DFT results

crystal; symmetry; theory; calculated electronic band gap [eV]; lab value
rhombohedral BiI₃; R-3, no. 148; hybrid DFT (HSE06); 3.1; band gap 1.67 eV